Computed values

ZnInGaO4 [R3m], interstitial B, with the pure elements as reservoirs by rev-vdW-DF2 with HSE06 band edges (remark: a lower state may be missing; an unsure finite-size correction; not checked against measurements) → defect formation energy E^f for a mid-gap Fermi level -2.83 eV, lowest-formation-energy charge state at midgap 3 e